- aqueous cleavage of the Si-N bond of SiF3-NHSiH3 (a cluster model of silicon nitride) by water (helped by acetic acid), 3 further explicit waters, etchant at 1 mol/L, associative path: B3LYP-D4/C-PCM (remark: this method missed its lab check; ωB97M-V's Si-N barriers are far below those from measured etch rates) Gibbs free energy increase at 25 °C between the two points that define the ωB97M-V barrier 17.2 kJ mol⁻¹
- isolated neutral Ca–Hg atom pair, lowest electronic state found, spin-unrestricted: scalar-relativistic r2SCAN net number of unpaired electrons at 0.7 Å 2, net number of unpaired electrons at 0.8 Å 2, net number of unpaired electrons at 0.9 Å 2, net number of unpaired electrons at 1 Å 2, net number of unpaired electrons at 1.1 Å 2, net number of unpaired electrons at 1.2 Å 2
- C (Fd-3m), Hf on C's site, net spin 0 μB at charge 0 and 1 μB at charge -1: HSE06 (remark: such barriers missed their lab check, and real ones can be far lower) classical electron capture barrier at charge 0 from the configuration coordinate diagram 0.08 eV
- amorphous Al2O3 with 7.2 F per nm², reaction SiMe3(NMe2) → SiMe3* + NMe2* (SiMe3(NMe2) = (dimethylamino)trimethylsilane), 1.11 nm² cell, gas at 10 Pa: transition-state theory on r2SCAN+rVV10 (remark: this method missed its lab check on sticking probabilities; a product has no bond to the surface, and might desorb; one patch of a glass that a learned potential made; the product can fall back, so it assumes a further step that takes 1 s; the slab has a lower form; with estimated vibrations) log10 of the net turnover frequency in s⁻¹ at 150 °C, neglecting competing reactions -11.2, log10 of the net turnover frequency in s⁻¹ at 250 °C, neglecting competing reactions -8.7, log10 of the net turnover frequency in s⁻¹ at 350 °C, neglecting competing reactions -8.7, log10 of the net turnover frequency in s⁻¹ at 450 °C, neglecting competing reactions -9.6
- monoclinic O2Zr, oxygen self-interstitial (O_i), charge -1, spin 1/2, about C1 symmetry, nucleus: Zr with 8 O at 2.08 to 2.33 Å, 2.11 Å from the atom with the most spin: PBEsol on HSE06 geometries (remark: this charge is never the stable one; the isotropic part lacks core polarization) ⁹¹Zr dipolar hyperfine term T (A∥ = a_iso + 2T) 0.30 MHz
- H3O⁺-mediated Si–N hydrolysis in the SiN_x cluster model Si(NHSiH3)2(NH2)-NHSiH3 in aqueous acid, 3 further explicit waters, etchant at 1 mol/L, associative path: ωB97M-V/SMD//B3LYP-D4 (remark: this method missed its lab check; no saddle was found, so a constrained structure stands in for it) Gibbs free energy of the first transition state (Si-O bond formation) relative to the separated reactants at 25 °C 15.1 kJ mol⁻¹
- aqueous [InBr(H2O)5]²⁺, octahedral, singlet: ωB97M-V/SMD//B3LYP-D4 with 12 explicit outer waters summed IAO partial charge of the outer waters 0.76 e
- GeSi3 (P-4m2), Ni on Ge's site, an ordered alloy: HSE06 Ni–Si nearest-neighbour bond length for charge 0 2.24 angstrom, nickel displacement from the lattice site in the 0 charge state 0.06 angstrom, Ni–Si nearest-neighbour bond length for charge -1 2.23 angstrom, nickel displacement from the lattice site in the -1 charge state 0.04 angstrom
- dissociative electron capture by gaseous ZrCl4(NH3) to form the ZrCl4⁻ anion and neutral NH3: PBE0-D3(BJ)//ωB97X-D3(BJ) (remark: not checked against measurements) thermochemical threshold E_th(0 K) -0.66 eV
- InGaZnO4 with an amorphous structure, O atom (bonded to 1 In, 1 Ga and 2 Zn; 3.00 Å from the defect) at interstitial H (charge +1; as a hydroxyl; nearest metals Zn at 2.3 Å, Ga at 2.5 Å, Zn at 2.6 Å, Ga at 2.7 Å and Zn at 3.4 Å): HSE06 on r2SCAN geometries (remark: such values missed their lab check; a learned potential made the glass) nuclear quadrupole coupling constant C_Q of ¹⁷O 3.43 MHz
- amorphous SiO2 film surface with an areal OH density of 4.1/nm², reaction benzaldehyde → C7H6O* (in which the surface's O-Si bond parts), 1.45 nm² cell: ωB97M-V//r2SCAN+rVV10 (remark: r2SCAN+rVV10 missed its lab check on barriers; one patch of a glass that a learned potential made; the slab has a lower form) reaction barrier from the adsorbed state 2.07 eV, ΔE‡ relative to the separated reactants 0.76 eV
- loss of one H atom from adsorbed C2H2 to the Ir(211) surface, leaving CHC* and H*: RPBE//rev-vdW-DF2 activation energy from the adsorbed reactant 0.49 eV, transition-state energy relative to the gas-phase reactant -2.07 eV
- amorphous In-Ga-Zn-O (In:Ga:Zn = 1:1:2), O atom (bonded to 2 In and 2 Zn; 2.74 Å from the defect) at an O vacancy (charge +2; the missing O was bonded to 3 In and 1 Zn; nearest metals In at 2.1 Å, In at 2.2 Å, Zn at 2.4 Å, In at 2.8 Å and Zn at 3.5 Å): LAK on r2SCAN geometries (remark: such values missed their lab check; a learned potential made the glass; includes a lasting rearrangement of the glass) nuclear quadrupole coupling constant C_Q of ¹⁷O -1.45 MHz
- the gas-phase reaction [GaCl2(OMe)]2 → 2 GaCl2(OMe): PBE0-D3(BJ) (remark: not checked against measurements) dissociation enthalpy ΔH at 298 K 215.3 kJ mol⁻¹, entropy of reaction, ΔS_rxn (T = 298 K, P = 1 bar) 207 J/(mol K)
- SiFI on Si-terminated MnP-type RhSi(011), axes b < a < c: rev-vdW-DF2 shortest Si–Rh bond length between adsorbate and surface 2.31 angstrom, shortest I–Si bond length between adsorbate and surface 2.82 angstrom, intra-adsorbate F–Si bond length 1.61 angstrom, intra-adsorbate Si–I bond length 2.65 angstrom
- adlayer of RuCp on Ru(10-11), 1.59 nm² cell: rev-vdW-DF2 (remark: a forced packing, past saturation) Φ(θ = 5.0 nm⁻²) 4.18 eV, q_Bader per adsorbate (average, 5.0 nm⁻²) -0.05 e
- a-Al2O3 between molybdenum (110) contacts, O atom (bonded to 1 Al at 1.81 Å and 3 Mo at 2.09 to 2.15 Å; 1.3 Å outside the electrode's outer plane) in a stack: r2SCAN (remark: one small model of the interface; the stack has a lower, rebuilt form) q_Bader(O) in the ground state -1.38 e
- a shorted capacitor of wurtzite AlN (0001) between Ni(110) electrodes, 8 cation planes thick, fcc Ni strained to fit the film, abrupt single-domain model: PBEsol with a finer k-mesh on r2SCAN+rVV10 geometries (remark: the same calculation in r2SCAN+rVV10 missed its lab check; includes any change in the interface's bonding) n-type Schottky barrier for P away from the electrode relative to P toward it 0.53 eV
- amorphous In-Ga-Zn-O (In:Ga:Zn = 2:2:1), O atom (bonded to 3 In and 1 Ga; 2.67 Å from the defect) at interstitial H (charge -1; as H on metal; nearest metals In at 1.8 Å, In at 2.1 Å, Ga at 3.3 Å, Zn at 3.4 Å and In at 3.6 Å): r2SCAN (remark: not checked against measurements; a learned potential made the glass; usually not the lowest form at this charge; without the cell's charged background, about 0.2 eV higher per unit of positive charge; with the core hole its sign may differ) O 1s binding energy shift in the initial-state approximation, relative to the O mean in the pristine film -0.51 eV, initial-state oxygen 1s core-electron binding energy minus that of the same atom without the defect -0.59 eV
- gaseous InH(OH), name: hydrido(hydroxo)indium: ωB97X-D3(BJ) harm. freq. (mode 1/6, ascending) 371 cm-1, harm. freq. (mode 2/6, ascending) 424 cm-1, harm. freq. (mode 3/6, ascending) 578 cm-1, harm. freq. (mode 4/6, ascending) 740 cm-1, harm. freq. (mode 5/6, ascending) 1645 cm-1, harm. freq. (mode 6/6, ascending) 3903 cm-1
- Ti2AlN (titanium aluminum nitride) (P6_3/mmc, #194), nitrogen-site ruthenium (Ru_N): PBEsol on r2SCAN geometries (remark: not checked against measurements) defect formation energy of dissolved Ru, chemical potentials set by bulk Ru and N2 8.17 eV
- the aqueous equilibrium [TiO(H2O)5]²⁺ + C3H4O4 ⇌ [TiO(C3H4O4)(H2O)4]²⁺ + H2O, ligand, in any protonation state: malonate: r2SCAN-D4/SMD//B3LYP-D4 with 12 explicit outer waters (remark: not checked against measurements, and ωB97M-V/SMD's mean absolute error on binding constants is 1.8 log units) log K_eq at 25 °C 0.2
- Si0.5Ge0.5(100)-(2×1), with one F on each dimer atom, etch step (*Si)2SiF2 + HF(g) → (*Si)SiF3 + *SiH (HF breaking the Si-Si back bond; once the site has reacted with 1 F2), at the Si that starts bonded to F at 1.59, F at 1.59, Si at 2.33 and Si at 2.34 Å, whose 2.34 Å bond breaks, 1.22 nm² cell: r2SCAN+rVV10 (remark: one random arrangement of the alloy) product Si-F bond length (new bond) 1.59 angstrom, product Si-H bond length (new bond) 1.49 angstrom
- amorphous indium-zinc oxide (1:3 In:Zn), O atom (bonded to 1 In and 3 Zn; 3.26 Å from the defect) at an O vacancy holding one H (charge +1; as H on metal; the missing O was bonded to 2 In and 2 Zn; nearest metals Zn at 1.8 Å, Zn at 2.3 Å, In at 2.5 Å, In at 2.6 Å and Zn at 2.8 Å): r2SCAN (remark: such values missed their lab check; a learned potential made the glass) nuclear quadrupole coupling constant C_Q of ¹⁷O -2.48 MHz, asymmetry η_Q of the quadrupole coupling tensor 0.88
- SiCl(CH3)2/Cu(111): rev-vdW-DF2 (remark: this method missed its lab check) formation energy relative to CH4(g), SiH4(g), HCl(g) and H2(g) -1.08 eV
- intermetallic Al3Sc (Pm-3m, #221), scandium-site lithium (Li_Sc), rich limits set by the pure elements or spontaneous vacancies, ignoring other compounds: PBEsol on r2SCAN geometries (remark: not checked against measurements) Li impurity formation energy in the Al-rich limit, referenced to bulk Li -0.23 eV, Li impurity formation energy in the Sc-rich limit, referenced to bulk Li 1.66 eV
- CHCCCHO/Mo(110): rev-vdW-DF2 (remark: this method missed its lab check) formation energy referenced to gas-phase CH4, H2O and H2 2.85 eV
- alpha-Al, V_Al-mediated Ge_Al diffusion, path: the lowest for long-range travel: RPBE (remark: the same calculation in PBEsol missed its lab check) lowest principal component of the activation elastic dipole tensor, transition state minus the orientation average of the ground state (positive if the crystal expands) 0.2 eV, middle eigenvalue of ΔP = P_saddle − ⟨P_ground state⟩, with ⟨ ⟩ the average over orientations (positive for lattice expansion) 1.0 eV, highest principal value of the activation elastic dipole tensor (saddle point minus orientation-averaged ground state, positive for expansion) 3.9 eV
- gas-phase dissociative ionization e⁻ + AsH(OMe) → As(OMe) + H⁺ + 2 e⁻: B2GP-PLYP-D3(BJ)//ωB97X-D3(BJ) (remark: not checked against measurements) thermochemical threshold E_th(0 K) 16.33 eV
- NiAs-type ILa, r2SCAN structure: r2SCAN+SOC (remark: the structure isn't fully relaxed; without dispersion, so weakly bound layers or chains may lie too far apart) ballistic conductance per unit area across the (0001) plane 0.106 ×10¹⁵ S/m², ballistic conductance per unit area across the (10-10) plane 0.250 ×10¹⁵ S/m², ballistic conductance per unit area across the (11-20) plane 0.255 ×10¹⁵ S/m², ballistic conductance per unit area across the (10-11) plane 0.239 ×10¹⁵ S/m²
- gas-phase dissociative ionization e⁻ + SnMe3(NH2) → SnMe3 + NH2⁺ + 2 e⁻: r2SCAN-D4//ωB97X-D3(BJ) (remark: not checked against measurements) thermochemical threshold E_th(0 K) 14.15 eV
- Si (Fd-3m, #227), ordered alloy with As on 1 of 16 Si sites, neutral Si15As cell of symmetry F-43m, in shear on (111) along [11-2], other stresses relaxed: r2SCAN true stress in shear at 21% strain 6.72 GPa, true stress in shear at 24.5% strain 7.56 GPa, true stress in shear at 28% strain 8.05 GPa, true stress in shear at 31.5% strain 8.38 GPa, true stress in shear at 35% strain 8.70 GPa, true stress in shear at 36.7% strain 8.72 GPa